DFT results

orthorhombic WO3 (tungstic oxide) (Pbcn)
functional: DFT (r2SCAN)
n-type DOS effective mass: 1.3 m_0
CB effective density of states at 300 K: 3.6e+19 per cm³
energy difference between the first and second conduction bands: 0.00 eV
hole mass: 2.9 m_0
DOS effective mass m*_DOS (holes): 6.0 m_0
valence-band effective DOS at 300 K: 3.7e+20 per cm³

tetragonal Sr5As3F (I4/mcm)
functional: r2SCAN+rVV10
n-type DOS effective mass: 0.25 m_0
CB effective density of states at 300 K: 3.2e+18 per cm³
energy difference between the first and second conduction bands: 0.38 eV
hole mass: 0.63 m_0
DOS effective mass m*_DOS (holes): 1.2 m_0
valence-band effective DOS at 300 K: 3.2e+19 per cm³

orthorhombic potassium lithium vanadium oxide (K2LiVO4) (Cmc2_1)
functional: DFT (r2SCAN)
n-type DOS effective mass: 13 m_0
CB effective density of states at 300 K: 1.2e+21 per cm³
energy difference between the first and second conduction bands: 0.02 eV
hole mass: 4.0 m_0
DOS effective mass m*_DOS (holes): 4.6 m_0
valence-band effective DOS at 300 K: 2.5e+20 per cm³

Cu3(OH)2F4 (P21/c)
functional: DFT (r2SCAN)
n-type DOS effective mass: 8.0 m_0
CB effective density of states at 300 K: 5.6e+20 per cm³
CB1–CB2 separation within the CBM spin channel: 0.00 eV
energy separation to the opposite-spin conduction band minimum: 0.12 eV
hole mass: 5.2 m_0
DOS effective mass m*_DOS (holes): 3.7 m_0

triclinic Fe(CO3)(SO4) (P-1)
functional: r2SCAN+U+rVV10
n-type DOS effective mass: 26 m_0
CB effective density of states at 300 K: 3.3e+21 per cm³
CB1–CB2 separation within the CBM spin channel: 0.00 eV
hole mass: 22 m_0
in-plane hole mass: 20 m_0
DOS effective mass m*_DOS (holes): 13 m_0

orthorhombic lithium thallium samarium sulfide (LiTlSm2S4) (Cmcm)
functional: r2SCAN+rVV10
n-type DOS effective mass: 0.95 m_0
CB effective density of states at 300 K: 2.3e+19 per cm³
energy difference between the first and second conduction bands: 0.00 eV
hole mass: 0.92 m_0
DOS effective mass m*_DOS (holes): 1.1 m_0
valence-band effective DOS at 300 K: 2.7e+19 per cm³

triclinic C10H4CuN5O2 (P-1)
functional: r2SCAN+rVV10
n-type DOS effective mass: 2.8 m_0
CB effective density of states at 300 K: 1.2e+20 per cm³
energy difference between the first and second conduction bands: 0.06 eV
hole mass: 1.9 m_0
DOS effective mass m*_DOS (holes): 3.9 m_0
valence-band effective DOS at 300 K: 1.9e+20 per cm³

orthorhombic strontium zirconium oxide (Sr2ZrO4) (Pbam)
functional: DFT (r2SCAN)
n-type DOS effective mass: 0.82 m_0
CB effective density of states at 300 K: 1.9e+19 per cm³
energy difference between the first and second conduction bands: 0.22 eV
hole mass: 2.9 m_0
DOS effective mass m*_DOS (holes): 3.5 m_0
valence-band effective DOS at 300 K: 1.6e+20 per cm³

monoclinic copper indium telluride (CuIn5Te8) (C2)
functional: r2SCAN+rVV10
n-type DOS effective mass: 0.15 m_0
CB effective density of states at 300 K: 1.5e+18 per cm³
energy difference between the first and second conduction bands: 0.52 eV
hole mass: 0.55 m_0
DOS effective mass m*_DOS (holes): 0.94 m_0
valence-band effective DOS at 300 K: 2.3e+19 per cm³

trigonal radium niobium vanadium oxide (Ra3Nb2VO9) (P-3m1)
functional: r2SCAN+U
n-type DOS effective mass: 3.3 m_0
CB effective density of states at 300 K: 1.5e+20 per cm³
CB1–CB2 separation within the CBM spin channel: 0.03 eV
hole mass: 2.5 m_0
DOS effective mass m*_DOS (holes): 5.6 m_0
valence-band effective DOS at 300 K: 3.4e+20 per cm³

rhombohedral cesium thallium silver fluoride (CsTlAg2F6) (R3)
functional: DFT (r2SCAN)
n-type DOS effective mass: 0.56 m_0
CB effective density of states at 300 K: 1.1e+19 per cm³
energy difference between the first and second conduction bands: 3.60 eV
hole mass: 7.1 m_0
DOS effective mass m*_DOS (holes): 20 m_0
valence-band effective DOS at 300 K: 2.2e+21 per cm³

tetragonal francium mercury palladium chloride (Fr2HgPdCl6) (I4/mmm)
functional: r2SCAN+rVV10
n-type DOS effective mass: 2.2 m_0
CB effective density of states at 300 K: 8.3e+19 per cm³
energy difference between the first and second conduction bands: 1.79 eV
hole mass: 1.1 m_0
DOS effective mass m*_DOS (holes): 2.3 m_0
valence-band effective DOS at 300 K: 8.6e+19 per cm³